Computed values

Task: estimate the transition-state theory on optB88-vdW//r²SCAN+rVV10 result for the reaction [C4H11O3Si]H* + Hf(NMe2)4 → [C4H11O3Si]Hf(NMe2)3* + HNMe2 (Hf(NMe2)4 = tetrakis(dimethylamido)hafnium) at a full inhibitor layer of butyltrihydroxysilane (bound by Si(nBu)(OH)3 → SiC4H11O3* + ½ H2; 5.4 per nm²) on bare W(110) (1.48 nm² cell, gas at 10 Pa) (remark: not checked against measurements; from a constrained structure, not a true saddle; the final products' energy is unknown; with estimated vibrations).
Answer: common logarithm of the net per-site reaction rate in s⁻¹ at 150 °C, competition from other reactions ignored -42.3, common logarithm of the net per-site reaction rate in s⁻¹ at 250 °C, competition from other reactions ignored -35.5 and common logarithm of the net per-site reaction rate in s⁻¹ at 350 °C, competition from other reactions ignored -30.9

Q: What does optB88-vdW//r²SCAN+rVV10 give for the reaction O-H* + MoCl5 → O-MoCl4* + HCl on (101) face of α-cristobalite (SiO₂) bearing 4.9 single silanol groups per square nanometer (in-plane cell area 1.63 nm²) (remark: r2SCAN+rVV10 missed its lab check on barriers; a lower path may exist; a proton moves first, over the path's highest saddle)?
A: The transition-state energy (relative to the separated reactants, after a proton's move) is -1.03 eV and the transition-state energy of a proton's move on adsorption (relative to the separated reactants) is -0.48 eV.

Q: What does rev-vdW-DF2//r²SCAN+rVV10 give for the reaction O-H* + ZnEt2 → O-ZnEt* + C2H6 (ZnEt2 = diethylzinc) at a full inhibitor layer of butanethiol (bound by BuSH + OH* → C4H9S* + H2O; 3.3 per nm²) on amorphous HfO2 with 6.7 OH per nm² (1.19 nm² cell) (remark: not checked against measurements; one patch of a glass that a learned potential made)?
A: The energy of the transition state with respect to the separated reactants is -0.06 eV, the ETS − EIS, with the adsorbed state as initial state (IS) is 0.38 eV, the change in transition-state energy due to the inhibitor (inhibited − uninhibited, most favorable site on each) is 0.12 eV, the reaction energy with the products still adsorbed, referenced to the separated reactants is -1.45 eV and the E(separated products) − E(separated reactants) is -1.29 eV.

Task: estimate the transition-state theory on optB88-vdW//r²SCAN+rVV10 result for the reaction C5H13O3Si* + H2O → C5H14O3Si + OH* at a full inhibitor layer of trimethoxy(propyl)silane (bound by Si(nPr)(OMe)3 + H* → SiC5H13O2* + CH4O; 1.8 per nm²) on TiN(111), with a full layer of O in the places of the next N, and H on one O in three (1.62 nm² cell, gas at 10 Pa) (remark: r2SCAN+rVV10 missed its lab check on layers' densities and losses; a higher saddle may lie on the way).
Answer: common logarithm of the net per-site reaction rate in s⁻¹ at 150 °C, competition from other reactions ignored -20.7, common logarithm of the net per-site reaction rate in s⁻¹ at 250 °C, competition from other reactions ignored -16.5, common logarithm of the net per-site reaction rate in s⁻¹ at 350 °C, competition from other reactions ignored -13.6 and common logarithm of the net per-site reaction rate in s⁻¹ at 450 °C, competition from other reactions ignored -11.5

Q: What does transition-state theory on r²SCAN+rVV10 give for tricarbonyl(1,3-cyclohexadiene)ruthenium adsorbed on a full inhibitor layer of 3-hexyne (bound by hexyne → C6H9* + ½ H2; 2.7 per nm²), less one molecule per cell, on bare (111) face of copper (in-plane cell area 1.48 nm²) (remark: not checked against measurements; the inhibitors move aside, over an unknown barrier; with estimated vibrations)?
A: The molecular desorption activation energy from the local Arrhenius slope at 250 °C is 0.74 eV, the log10 of the pre-exponential factor for molecular desorption in s⁻¹ at 250 °C is 18.1, the log10 of the molecular desorption rate constant in s⁻¹ at 150 °C is 9.2, the log10 of the molecular desorption rate constant in s⁻¹ at 250 °C is 10.9 and the log10 of the molecular desorption rate constant in s⁻¹ at 350 °C is 12.0.

Task: estimate the r²SCAN+rVV10 result for the reaction Si(OH)(OtBu)3 → Si(OH)(OtBu)2* + OtBu* (Si(OH)(OtBu)3 = tris(tert-butoxy)(hydroxy)silane) at a full inhibitor layer of aniline (bound by aniline → C6H6N* + ½ H2; 1.9 per nm²) on bare Ru(0001) (1.57 nm² cell) (remark: not checked against measurements; from a constrained structure, not a true saddle; the inhibitors move aside, over an unknown barrier).
Answer: energy of the transition state with respect to the separated reactants 2.57 eV, ETS − EIS, with the adsorbed state as initial state (IS) 4.14 eV and change in transition-state energy due to the inhibitor (inhibited − uninhibited, most favorable site on each) 4.00 eV